First-principles data

With DFT-r2SCAN, we obtain for the (Mg_Zr + Sc_Zr) complex in monoclinic zirconium oxide (q = -1) (remark: such values missed their lab check, which had only other elements) an initial-state Zr 3d BE shift vs. pristine bulk (one atom, 4.4 Å from defect center) of -0.26 eV and an initial-state Zr 3d BE shift vs. pristine bulk (one atom, 4.6 Å from defect center) of -0.18 eV.